Computed values

With rev-vdW-DF2, we obtain for AlCl₃* on Al/Co-terminated CoAl(110) precovered with 14.3 Al*/nm² (cell cross-section 0.91 nm^2) (remark: this method missed its lab check on clean surfaces) an adsorption energy (negative if bound) of -2.34 eV.
With DD-PBE0 on HSE06 geometries, we obtain for substitutional Cr (Cr_C) in C in Fd3̄m (charge -1, spin 1/2, about D2d symmetry, nucleus: Cr with 12 C at 1.78 to 2.57 Å, part of the defect and with the most spin) (remark: not checked against measurements) a quadrupole coupling eQVzz/h of ⁵³Cr of -24.2 MHz.
Calculations on an antiparallel two-layer CdBr₂ stack whose upper layer has slid 1/6 of the long cell diagonal from AbC CbA stacking (sites lettered from the bottom, anions in capitals, AbC AcB is at 1/3) with r2SCAN+rVV10 (remark: not checked against measurements) yield an energy relative to AbC AcB stacking of 40.32 meV per unit cell, an interlayer spacing between the facing atomic planes of 3.583 Å and an electrostatic potential step (vacuum above minus below) of -0.9 mV.
With PBEsol on HSE06 geometries, we obtain for substitutional Zn adjacent to a Cr interstitial defect (Zn_Si–Crᵢ) in Si (charge -1, spin 5/2, about C3v symmetry, nucleus: Zn with 4 Si at 2.28 to 2.45 Å and 1 Cr at 2.48 Å, part of the defect, 2.48 Å from the atom with the most spin) (remark: the isotropic part lacks core polarization) an isotropic ⁶⁷Zn hyperfine coupling a of 0.84 MHz and an axial ⁶⁷Zn hyperfine coupling b (A∥ = a + 2b) of -0.11 MHz.